According to r2SCAN+rVV10, C9H9ClO3 in P21 has a K_0 of 12 GPa. According to DFT-r2SCAN, AgAuZn6 in P-6m2 has a K_0 of 110 GPa. According to DFT-r2SCAN, V5Zn2 in I4/mmm has a K_0 of 131 GPa. According to r2SCAN+rVV10, Ba2MgAsP in Cmc21 has a K_0 of 40 GPa. According to DFT-r2SCAN, Sc2AgSe in Cmcm has a K_0 of 86 GPa. At the DFT-r2SCAN level, N-phase NaNbO3 shows a K_0 of 119 GPa. As measured, NaNbO3 (Pbcm) has a bulk modulus of 157.5 GPa (298 K). At the DFT-r2SCAN level, Y5NiRh4 in P4/mmm shows a K_0 of 110 GPa. According to DFT-r2SCAN, Zr6Ti12O in R-3m has a K_0 of 111 GPa. According to r2SCAN+U, Cs2KMoF6 in Fm-3m has a K_0 of 38 GPa. According to DFT-r2SCAN, Ti3CuN in Cmcm has a K_0 of 175 GPa. At the DFT-r2SCAN level, LaIrO3 in Pnma shows a K_0 of 202 GPa. At the r2SCAN+rVV10 level, Y2AuSb4 in P-4m2 shows a K_0 of 75 GPa. At the r2SCAN+U level, NiGa2GeO6 in C2/c shows a K_0 of 191 GPa. At the DFT-r2SCAN level, IrSb2 in Pnnm shows a K_0 of 127 GPa. According to DFT-r2SCAN, ScCu5Al7 in Imm2 has a K_0 of 123 GPa. According to DFT-r2SCAN, Mg2Rh3Ga in P4/mmm has a K_0 of 150 GPa. At the DFT-r2SCAN level, BaPdSi4 in C2/m shows a K_0 of 65 GPa. According to r2SCAN+U+rVV10, Rb4Mn3Cl10 in I4/mmm has a K_0 of 31 GPa. At the r2SCAN+U level, SrVSiO5 in C2/c shows a K_0 of 144 GPa. At the DFT-r2SCAN level, Zr2AlC in R-3m shows a K_0 of 127 GPa. According to DFT-r2SCAN, Y4Al2P in C2/m has a K_0 of 64 GPa. At the DFT-r2SCAN level, HfTaPt4 in C2/m shows a K_0 of 235 GPa. According to r2SCAN+rVV10, Au2GeS3 in Cmc21 has a K_0 of 26 GPa. At the DFT-r2SCAN level, Hf3Nb2Ir3 in P63/mcm shows a K_0 of 205 GPa.